Calculated properties

Sr3SnSeS3 (Cm) was studied in HSE, where its computed bandgap equals 1.27 eV.
Within HSE, NaN3 (Cm) is found to have a computed smallest direct gap of 5.13 eV.
Within derived from HSE06 and from r²SCAN's bands fitted to HSE06's (with spin-orbit coupling), ZnAl2As4 (Pna21) (temperature: 300, bands: hse06, carriers: holes, doping: 19) is found to have a computed SOC-corrected band gap of 1.87 eV.
CsAg2HS2 (P3m1) was studied in r²SCAN, where its volume equals 23.6 A^3/atom.
Within at 0 K, r²SCAN+rVV10, LaAgGeS4 (Ama2) is found to have a largest clamped electro-optic coefficient of 5.32 pm/V, a clamped n³r along the optimal direction of 93.3 pm/V and a max. n³r^S/ε (ε parallel to the field) of 6.98 pm/V.
HfSiTe (P4/nmm) was studied in GGA-PBEsol, where its phonon contribution to the resistivity at T = 300 K along the best-conducting axis equals 11.66 micro-ohm cm, its ρ_max/ρ_min over crystal directions equals 6.93, its electron-phonon resistivity at 77 K in the Ziman approximation equals 2.03 micro-ohm cm, its temperature coefficient of the phonon-limited resistivity at 300 K equals 0.391 % per K, its Drude transport lifetime τtr at T = 300 K equals 26.6 fs and its plasma frequency (PBEsol) equals 3.36 eV.
Within GGA-PBEsol, In3Bi2 (P-3m1) is found to have an ω_log of 3.8 meV, a λL (clean limit) of 54 nm, a ξ_clean of 350 nm, a relative width of the superconducting gap distribution on the Fermi surface of 31 % and a λ × mean-squared phonon energy of 33 meV².
Ca4In2N (Cmmm) was studied in anisotropic Eliashberg theory in PBEsol, where its superconducting critical temperature Tc (anisotropic Migdal–Eliashberg) equals 0.0 K.